Simulation summary

formula & symmetry & functional & V/N [Å3/atom] \\
\hline
triclinic Pt2Au2Cu3 & P-1 & r2SCAN meta-GGA & 14.4 \\